With r²SCAN, we obtain for interstitial C at the coincidence interface of C54 TiSi2(001) with Si-terminated 3C-SiC(111) (a single solute atom per 0.59 nm², 3:7 in-plane cell ratio, misoriented by 10.7°, SiC strained 1.6%/1%, shortest axis taken as a and longest as c) (remark: not checked against measurements; an idealized interface, with no sites tried inside the SiC) a minimum segregation energy over all sites, referenced to an interstitial site in bulk TiSi₂ (negative = attractive) of -1.90 eV.
Calculations on interstitial C at the coincidence interface of C54 TiSi2(001) with two sheets of graphene (most stable interstitial site, one solute atom per 0.59 nm², matched at 1:4 surface cells, rotated by 0.1°, graphene strained by -2.8% and -3.4%, with a the shortest axis and c the longest) with r²SCAN+rVV10 (remark: not checked against measurements; an idealized interface, with no sites tried inside the graphene) yield a ΔE_seg (bulk interstitial reference in TiSi₂, negative = segregation favored) of -1.57 eV.